At the PBEsol ΔSCF on r2SCAN+rVV10 geometries level, a surface Al atom (bonded to F and 4 O, and to Cl of the adsorbate; 1.8 Å below the adsorbate-free surface's top heavy atom) beside intact adsorbed SiH2Cl2 on amorphous Al2O3 with 7.2 F per nm² (coverage 0.90 per nm²) (remark: its lab check passed, but had no case like this; one small patch, and a learned potential made the glass; the surface is metastable, as it has a lower form) shows a ΔE<sub>B</sub>(Al 2p3/2) relative to the substrate line of 0.64 eV.